Calculations on Na substituting for Sr in SrLaPd2As2 [P-3m1] (1 in 4) with BLYP (remark: doubtful) yield a density of states N(E) averaged over approximately E_F ± 0.4 eV of 0.375 states/eV per atom.

With HSE, we obtain for a Br_I center (3-fold site) in Zr6CI12 [R-3] (1 in 24) (remark: doubtful: it includes the strain energy of another functional's geometry) an energy of substitution of -0.53 eV.

Calculations on a thin film exposing the (110) face of YAu2In (about 7 Å thick) with r²SCAN (remark: doubtful) yield an E_vac − E_F of 3.88 eV.

Calculations on a Bi2S3(0001) slab [R-3c] (9.3 Å film) with PBEsol+D3(BJ) yield an E_vac − E_CBM of 3.71 eV.